{"compound": "bulk anatase (I41/amd) TiO2", "method": "one-shot HSE06 on r2SCAN+rVV10 orbitals and geometries", "remark": "not checked against measurements; these methods wrongly put other TiO2 phases below rutile", "E − E_bulk(rutile, P42/mnm) [meV per cation]": -90.5}